compound; symmetry; system; functional; remark; result
MoW2Se4S2; R3m; -; HSE06+D3; -; V/N 18.2 Å³ per atom
MnCuGd2O6; P21/c; -; r2SCAN+U; the magnetic order is undecided; magnetization M 1.70 μ_B/atom
Y6Li2N7; R-3m; -; DFT-PBEsol; -; "density ρ 5.36 g cm⁻³; energy relative to competing phases 50 meV per atom; density of states at the Fermi level 0.52 per eV per atom"
W8N; Fmm2; -; DFT (r2SCAN); -; magnetization M 0.00 μ_B/atom
magnesium orthostannate; Cmmm; -; DFT (r2SCAN); -; magnetization M 0.00 μ_B/atom
Mg5ZnNO10H7F4; P21; -; r2SCAN+rVV10; -; "G 25 GPa; tensile modulus 65 GPa"
SnRuMn; Pnma; -; DFT (r2SCAN); -; "density ρ 9.28 g cm⁻³; energy relative to competing phases 53 meV per atom; cohesive energy per atom 4.38 eV per atom; density of states at the Fermi level 0.53 per eV per atom"
Zn5In18AlO5N19; Pm; (001) surface; r2SCAN+rVV10; -; specific surface energy 1.37 J/m^2